Simulation summary

## NbCrSn₄ (space group F222, orthorhombic), (001) facet
PBEsol results
work function: 4.50 eV

## TiCu3Si3 (space group Cmcm)
r²SCAN results
volume: 12.8 Å³ per atom

## NbCo₂As₃ (space group C2/m, monoclinic)
r2SCAN+rVV10 results
largest atomic moment: 0.81 μB
magnetisation: 0.00 T
size of the spin polarisation at Fermi level: 0.00 %

## RaRhCuH₆ (space group Cmcm, orthorhombic)
r²SCAN results
net moment: 0.00 μB per atom